Calculated properties

## PbZnTe2 (I-42d)
evGW0@r2SCAN results
calculated minimum direct band gap: 1.717 eV

## Zr6CN4O (C2), -3% biaxial strain parallel to (001)
PET-OMat-S (machine-learned potential) results
strain energy E_s: 28.07 meV/atom
average in-plane stress (tensile positive): -12.71 GPa